According to r2SCAN+rVV10, a film of cubic Al(100) on tetragonal BaAl2Te4(100) has a shortest distance across of 2.91 Å and an interface dipole of 0.238 eV. At the r2SCAN+rVV10 level, a film of tetragonal Zr3Te(100) on tetragonal PbTiO3(100) (remark: this method failed a lab check: work of separation) shows a work of separation of 2.68 J/m². According to r2SCAN+rVV10, a film of rhombohedral PrAlO3(11-20) on orthorhombic GdAlO3(001) has a work of separation of 4.16 J/m², a shortest distance across of 1.87 Å and an interface dipole of 0.122 eV. At the r2SCAN+rVV10 level, a film of orthorhombic Sc2S3(001) on cubic CdTe(110) shows a work of separation of 0.336 J/m², a shortest distance across of 2.61 Å and an interface dipole of -0.0887 eV. At the r2SCAN with HSE06 band edges level, an Ir electrode on amorphous HfO2 (remark: a learned potential made the glass; doubtful) shows a hole barrier of 3.14 eV. According to r2SCAN+rVV10 with HSE06 band edges, a film of cubic InSb(110) on rhombohedral RbLaO2(0001), lattice match 2 has a valence offset (film less substrate) of 0.136 eV and a conduction offset (film less substrate) of -4.52 eV. According to r2SCAN+rVV10, P4/mmm MnIr(110) on I4/mmm Ba2HfS4(110) (remark: this method failed a lab check: work of separation) has a work of separation of 1.74 J/m². According to r2SCAN+rVV10, a film of tetragonal IrO2(100) on cubic BaF2(111), lattice match 4 has a shortest distance across of 1.98 Å and an interface dipole of 1.20 eV. According to r2SCAN+rVV10, monolayer phosphorene on W(111) (remark: the sheet didn't stay whole) has a unrelaxed work of separation of 5.92 J/m², a spacing of 1.46 Å, a work function of the contact of 4.22 eV and a change of vacuum level on adding the sheet of 0.599 eV. According to r2SCAN+rVV10, Ti2SnO in P63/mmc (partner: Al(111), face: (0 0 1)) has a work of adhesion to Al(111) by r2SCAN+rVV10 of 3.43 J/m² and a wetting ratio with Al(111) by r2SCAN+rVV10 of 1.56. At the r2SCAN+rVV10 level, Nd2PtSi3 in Fmmm (partner: Mg(0001)) shows a work of adhesion to Mg(0001) by r2SCAN+rVV10 of 1.58 J/m², a wetting ratio with Mg(0001) by r2SCAN+rVV10 of 1.11 and an energy of the interface with Mg(0001) by r2SCAN+rVV10 of 0.52 J/m². At the DD-r2SCANH level, SiO2 in Pn-3m shows an excess of the least direct gap over the band gap by DD-r2SCANH of 0.60 eV. At the r2SCAN+rVV10 with HSE06 band edges level, a bilayer with WSSe on top of ZrS2 shows an electron barrier from the lower sheet into the upper of 1.63 eV. At the r2SCAN+rVV10 with HSE06 band edges level, the cubic Co(111)/rhombohedral B(10-11) interface (remark: this method failed a lab check: a barrier's change between two metals on one substrate) shows an electron barrier of 1.62 eV and a hole barrier of 0.428 eV. According to r2SCAN+rVV10, a bilayer with MgPSe3 on top of PtTeSe has a binding energy of 13.5 meV/Å², a spacing of 3.50 Å and an interface dipole of -0.173 eV. According to r2SCAN+rVV10, a film of hexagonal LaZn5(10-10) on trigonal MgBr2(0001) (remark: this method failed a lab check: work of separation) has a work of separation of 0.256 J/m². According to r2SCAN, Ta6CoB2 in P-62m has a volume of 14 Å³ per atom. At the HSE06 level, Y3CuGeS7 in P63 shows a computed band gap of 2.9 eV. As measured, it has a band gap of 2.12 eV (hexagonal, approximate). At the r2SCAN+rVV10 level, Fm-3m SrO(100) on P21/c TaON(100) shows a work of separation of 1.03 J/m², a shortest distance across of 2.51 Å and an interface dipole of -1.69 eV. According to r2SCAN, a-SiO2/a-HfO2 (oxide layer: 75% Ba + 25% Dy) (remark: a learned potential made the glass) has an added thickness of 2.96 Å and an energy per cation from its crystalline oxide of -1.11 eV. At the r2SCAN+rVV10 level, a film of cubic CsF(100) on SnSe(010) (Cmcm) shows a work of separation of 0.324 J/m², a shortest distance across of 3.27 Å and an interface dipole of -0.750 eV. According to r2SCAN+rVV10 with HSE06 band edges, a film of cubic BaSe(100) on tetragonal BaS3(001) has a valence offset (film less substrate) of 1.35 eV and a conduction offset (film less substrate) of 1.57 eV. According to HSE06 + spin-orbit coupling, the InGaAs (75% In)/In0.1875Al0.8125As0.8125Sb0.1875 interface grown on In0.1875Al0.8125As0.8125Sb0.1875(001) has an electron barrier from the first layer into the second of 0.979 eV, a hole barrier from the first layer into the second of 0.315 eV, a computed first layer's gap of 0.457 eV and a computed second layer's gap of 1.75 eV. According to r2SCAN+rVV10, a film of rhombohedral GaF3(01-12) on tetragonal ZnP2(001) has a work of separation of 1.04 J/m², a shortest distance across of 2.08 Å and an interface dipole of 2.75 eV.